Calculated properties

## OsAl [Pm-3m], Ru migration by the vacancy mechanism, on Os's site, paired with a vacancy of Os
r2SCAN results
remark: this method missed its lab check; an upper bound
activation energy of diffusion at a fixed vacancy concentration: 2.79 eV

## Ni3Si [Pm-3m], Re migration by the vacancy mechanism, on Ni's site, paired with a vacancy of Ni
r2SCAN results
remark: this method missed its lab check
activation energy of diffusion at a fixed vacancy concentration: 1.01 eV